{"compound": "N on O's site in amorphous In-Ga-Zn oxide (In:Ga:Zn = 1:3:2)", "system": "at an O site originally bonded to Ga at 1.84 Å, Zn at 1.89 Å, In at 2.16 Å", "method": "HSE06 (relaxed in HSE06)", "remark": "a learned potential made the glass; not checked against measurements, and a related check on crystals missed; one site in one model; may include the glass's own relaxation", "effective correlation energy U [eV]": 0.67}
{"compound": "low-density amorphous InGaZnO4 (5.24 g/cm³) with one O atom replaced by N", "system": "O site originally coordinated by two Ga at 1.86 and 1.88 Å and one Zn at 2.04 Å", "method": "DFT-HSE06", "remark": "a learned potential made the glass; not checked against measurements, and a related check on crystals missed; a single hole may be bound too weakly; one site in one model", "effective correlation energy U [eV]": 0.62}
{"compound": "an interstitial O2 molecule in amorphous In-Ga-Zn oxide (In:Ga:Zn = 10:1:1)", "system": "at a site beside a void where it rests at charge 0 as a triplet O2 molecule, with O bonded to In at 2.64 Å, and O bonded to no metal", "method": "HISS", "remark": "a learned potential made the glass; not checked against measurements, and a related check on crystals missed; one site in one model; includes a lasting rearrangement of the glass", "effective correlation energy U [eV]": 0.10}
{"compound": "interstitial O in amorphous In-Ga-Zn oxide (In:Ga:Zn = 5:1:6)", "system": "at a site where it rests at charge 0 as a peroxide ion, with O bonded to In at 2.17 Å, Zn at 2.21 Å, In at 2.55 Å, and O bonded to In at 2.13 Å, In at 2.38 Å, In at 2.41 Å", "method": "HISS", "remark": "a learned potential made the glass; not checked against measurements, and a related check on crystals missed; a single hole may be bound too weakly; one site in one model", "effective correlation energy U [eV]": -1.12}
{"compound": "molecular O2 interstitial defect in amorphous InZnO (In/Zn = 5/1)", "system": "void-adjacent site where it sits as triplet O2 in charge state 0, neither O bonded to a metal", "method": "DFT-r2SCAN", "remark": "a learned potential made the glass; not checked against measurements, and a related check on crystals missed; one site in one model; in a larger cell the conduction band may take its electrons", "effective correlation energy U [eV]": 0.03}
{"compound": "O_i in a-In-Ga-O (In:Ga = 1:5)", "system": "peroxide configuration when the defect charge is 0, one O coordinated by two Ga (2.00, 2.02 Å), the other by Ga (1.86 Å) and In (2.52 Å)", "method": "HSE06 (relaxed in HSE06)", "remark": "a learned potential made the glass; not checked against measurements, and a related check on crystals missed; one site in one model", "effective correlation energy U [eV]": -1.02}
{"compound": "O vacancy near the interface between amorphous SiO2 and monolayer MoS2, SiO2 on top", "system": "a-SiO2 side, 2.7 Å from interface 1, site with 2 Si nearest neighbors", "method": "r2SCAN+rVV10", "remark": "one site in one model; not converged with the cell's size; the same calculation in HSE06 missed its lab check", "Hubbard U of the defect level, U_eff, with q = +1 as the middle charge state [eV]": -0.47}
{"compound": "interstitial oxygen near the interface between amorphous SiO2 and the underlying amorphous InGaZnO4", "system": "1.7 Å into the amorphous InGaZnO4 from interface 2, bonded to 1 O at charge +2, bonded to 1 Ga + 1 In + 1 Zn at charge -2", "method": "DFT-r2SCAN", "remark": "one site in one model; not converged with the cell's size; the same calculation in HSE06 missed its lab check", "Hubbard U of the defect level, U_eff, with q = 0 as the middle charge state [eV]": 1.12, "Hubbard U of the defect level, U_eff, with q = -1 as the middle charge state [eV]": -0.66}
{"compound": "N on O's site in amorphous Ga-Zn oxide (Ga:Zn = 1:2)", "system": "at an O site originally bonded to Ga at 1.86 Å, Ga at 1.87 Å, Zn at 2.00 Å", "method": "DD-PBE0", "remark": "a learned potential made the glass; not checked against measurements, and a related check on crystals missed; a single hole may be bound too weakly; one site in one model", "effective correlation energy U [eV]": -0.08}
{"compound": "interstitial molecular O2 in amorphous In-Ga-Zn-O with In:Ga:Zn of 2:1:3", "system": "void-adjacent site where it sits as triplet O2 in charge state 0, neither O bonded to a metal", "method": "DD-PBE0", "remark": "a learned potential made the glass; not checked against measurements, and a related check on crystals missed; one site in one model", "effective correlation energy U [eV]": -0.40}
{"compound": "N on O's site in amorphous In-Zn oxide (In:Zn = 1:5)", "system": "at an O site originally bonded to Zn at 1.96 Å, Zn at 1.99 Å, Zn at 2.01 Å, Zn at 2.09 Å", "method": "DFT-r2SCAN", "remark": "a learned potential made the glass; not checked against measurements, and a related check on crystals missed; a single hole may be bound too weakly; one site in one model", "effective correlation energy U [eV]": 0.14}
{"compound": "interstitial H near the interface of SiO2 on the polar faces of 4H-SiC", "system": "2.4 Å into the 4H-SiC from interface 2, the C face, (000-1), of 4H-SiC against SiO2, bonded to 1 C + 1 Si at charge +1, bonded to 1 C at charge -1", "method": "DFT-HSE06", "remark": "one site in one model; this method missed its lab check", "Hubbard U of the defect level, U_eff, with q = 0 as the middle charge state [eV]": 1.71}
{"compound": "V_O defect in the interface region of HfSiO4 on Si(001)", "system": "lower Si(001) face, interface 2 with a-HfSiO4, site 5.7 Å into the HfSiO4, bonded to 2 Si", "method": "DFT-r2SCAN", "remark": "one site in one model; not converged with the cell's size; a lower structure may be missing; the same calculation in HSE06 missed its lab check", "Hubbard U of the defect level, U_eff, with q = +1 as the middle charge state [eV]": -1.31}
{"compound": "O_i in a-In-Ga-O (In:Ga = 1:1)", "system": "where the defect of charge 0 is a peroxide species, first O coordinated to Ga at 1.91 Å and In at 2.34 Å, second to In at 2.13 and 2.28 Å", "method": "HSE06 (relaxed in HSE06)", "remark": "a learned potential made the glass; not checked against measurements, and a related check on crystals missed; one site in one model; includes a lasting rearrangement of the glass", "effective correlation energy U [eV]": -0.48}
{"compound": "interstitial O in amorphous In-Ga-Zn oxide (In:Ga:Zn = 5:1:3)", "system": "at a site where it rests at charge 0 as a peroxide ion, with O bonded to Ga at 1.92 Å, In at 2.46 Å, In at 2.61 Å, and O bonded to Zn at 2.11 Å, In at 2.15 Å", "method": "DFT-HSE06", "remark": "a learned potential made the glass; not checked against measurements, and a related check on crystals missed; a single hole may be bound too weakly; one site in one model", "effective correlation energy U [eV]": -0.33}
{"compound": "interstitial H near the interface of amorphous HfO2 on amorphous Al2O3", "system": "0.8 Å into the amorphous Al2O3 from interface 2, bonded to 1 O at charge +1, bonded to 2 Hf at charge -1", "method": "DFT-HSE06", "remark": "one site in one model; the H stays a proton, with its electrons on the stack's own atoms; not converged with the cell's size; a charge may be bound only by the small cell; its depth differs with its charge; this method missed its lab check", "Hubbard U of the defect level, U_eff, with q = 0 as the middle charge state [eV]": -3.11}
{"compound": "O vacancy near the interface of monoclinic HfO2(001) on amorphous SiO2", "system": "z = 0.6 Å into a-SiO2 (z = 0 at interface 1), bonding neighbors: 1 Hf, 1 Si", "method": "DFT-r2SCAN", "remark": "one site in one model; the same calculation in HSE06 missed its lab check", "Hubbard U of the defect level, U_eff, with q = +1 as the middle charge state [eV]": -1.43, "Hubbard U of the defect level, U_eff, with q = 0 as the middle charge state [eV]": 2.11, "Hubbard U of the defect level, U_eff, with q = -1 as the middle charge state [eV]": 0.34}
{"compound": "N_O defect in a-In-Zn-O (In/Zn = 1/3)", "system": "site: O, original first shell: 3 Zn at 1.95/2.00/2.03 Å + 1 In at 2.05 Å", "method": "HSE06 (relaxed in HSE06)", "remark": "a learned potential made the glass; not checked against measurements, and a related check on crystals missed; one site in one model", "effective correlation energy U [eV]": -0.44}
{"compound": "near-interface N-Al3 dangling bond for Al2O3 on Al0.25Ga0.75N(0001)", "system": "1.3 Å into the Al0.25Ga0.75N from its (000-1) nitrogen-face interface with Al2O3 (interface 2)", "method": "DFT-HSE06", "remark": "one site in one model; this method failed its lab check on Si and SiC", "Hubbard U of the defect level, U_eff, with q = 0 as the middle charge state [eV]": 0.84}
{"compound": "interstitial O near the interface of amorphous Al2O3 on amorphous InGaZnO4", "system": "0.8 Å into the amorphous InGaZnO4 from interface 1, bonded to 1 O at charge +2, bonded to 1 Al + 1 Ga + 1 Zn at charge -2", "method": "HISS", "remark": "one site in one model; the same calculation in HSE06 missed its lab check", "Hubbard U of the defect level, U_eff, with q = +1 as the middle charge state [eV]": 0.48}
{"compound": "Ge DB backed by three Ge atoms near the Ge(001)/HfO2 interface", "system": "interface 2 (lower Ge(001) face in contact with HfO2), 0.6 Å into the Ge", "method": "DFT-HSE06", "remark": "one site in one model; this method failed its lab check on Si and SiC", "Hubbard U of the defect level, U_eff, with q = 0 as the middle charge state [eV]": 0.25}
{"compound": "O vacancy near the amorphous HfO2/amorphous In2O3 interface", "system": "a-In2O3 side, 6.5 Å from interface 1, site with 4 In nearest neighbors", "method": "TASK", "remark": "one site in one model; a charge may be bound only by the small cell; a lower structure may be missing; the same calculation in HSE06 missed its lab check", "Hubbard U of the defect level, U_eff, with q = +1 as the middle charge state [eV]": -0.40}
{"compound": "S vacancy near the interface between amorphous HfO2 and monolayer WS2, HfO2 on top", "system": "depth 1.5 Å in the WS2 monolayer from interface 1, 3 W neighbours", "method": "HSE06+D3(BJ)", "remark": "one site in one model; this method missed its lab check", "Hubbard U of the defect level, U_eff, with q = -1 as the middle charge state [eV]": 0.63}
{"compound": "interstitial H atom near the interface of a SiO2 layer on Si(110)", "system": "1.5 Å into the Si from interface 1, bonded to 2 Si at charge +1, bonded to 1 Si at charge -1", "method": "DFT-r2SCAN", "remark": "one site in one model; its depth differs with its charge; the same calculation in HSE06 missed its lab check", "Hubbard U of the defect level, U_eff, with q = 0 as the middle charge state [eV]": -0.41}
{"compound": "H_i near the interface of Si0.75Ge0.25 pseudomorphically grown on Si(001)", "system": "6.8 Å into the Si from interface 1, bonded to 2 Si at charge +1, bonded to 1 Si at charge -1", "method": "DFT-r2SCAN", "remark": "one site in one model; the same calculation in HSE06 missed its lab check", "Hubbard U of the defect level, U_eff, with q = 0 as the middle charge state [eV]": -0.11}
{"compound": "holes self-trapped as a peroxide in the +2 charge state in amorphous indium gallium oxide (In:Ga atomic ratio 2:1)", "system": "within a few Å of an O site at EV, initial d(O–In) = 2.02, 2.07, 2.14 Å", "method": "HISS", "remark": "a learned potential made the glass; not checked against measurements, and a related check on crystals missed; a single hole may be bound too weakly; one site in one model", "effective correlation energy U [eV]": -1.33}
{"compound": "oxygen interstitial in a-Ga2O3", "system": "site where the 0 charge state forms a peroxide anion, each O coordinated to two Ga, at 1.95 and 1.97 Å for one O and 1.91 and 2.03 Å for the other", "method": "HSE06 (relaxed in HSE06)", "remark": "a learned potential made the glass; not checked against measurements, and a related check on crystals missed; one site in one model", "effective correlation energy U [eV]": -0.53}
{"compound": "O interstitial in amorphous In-Ga-Zn-O (In:Ga:Zn = 4:1:1)", "system": "at a site where it rests at charge 0 as a peroxide ion, with O bonded to Ga at 1.94 Å, Zn at 2.11 Å, In at 2.47 Å, and O bonded to In at 2.25 Å, In at 2.29 Å", "method": "DFT-HSE06", "remark": "a learned potential made the glass; not checked against measurements, and a related check on crystals missed; a single hole may be bound too weakly; one site in one model", "effective correlation energy U [eV]": 0.19}
{"compound": "an O vacancy near the interface of amorphous Al2O3 on amorphous InGaZn4O7", "system": "2.6 Å into the amorphous InGaZn4O7 from interface 2, at a site bonded to 3 In", "method": "DFT-r2SCAN", "remark": "one site in one model; not converged with the cell's size; a lower structure may be missing; the same calculation in HSE06 missed its lab check", "Hubbard U of the defect level, U_eff, with q = +1 as the middle charge state [eV]": 0.09}
{"compound": "interstitial H near the pseudomorphic Al0.25Ga0.75N/GaN(0001) interface", "system": "5.0 Å into the Al0.25Ga0.75N from interface 1, the Ga face, (0001), of GaN against Al0.25Ga0.75N, bonded to 1 N at charge +1, bonded to 1 Al + 2 Ga at charge -1", "method": "TASK", "remark": "one site in one model; the same calculation in HSE06 missed its lab check", "Hubbard U of the defect level, U_eff, with q = 0 as the middle charge state [eV]": -1.85}
{"compound": "an interstitial O2 molecule in amorphous In-Ga-Zn oxide (In:Ga:Zn = 1:2:1)", "system": "at a site beside a void where it rests at charge 0 as a triplet O2 molecule, with O bonded to no metal, and O bonded to Zn at 2.32 Å", "method": "HISS", "remark": "a learned potential made the glass; not checked against measurements, and a related check on crystals missed; one site in one model", "effective correlation energy U [eV]": 0.66}
{"compound": "O interstitial in amorphous In-Ga-Zn-O (In:Ga:Zn = 1:4:1)", "system": "at a site where it rests at charge 0 as a peroxide ion, with O bonded to Ga at 1.91 Å, Zn at 1.94 Å, and O bonded to Ga at 1.86 Å, In at 2.26 Å", "method": "DFT-r2SCAN", "remark": "a learned potential made the glass; not checked against measurements, and a related check on crystals missed; a single hole may be bound too weakly; one site in one model; includes a lasting rearrangement of the glass", "effective correlation energy U [eV]": -0.63}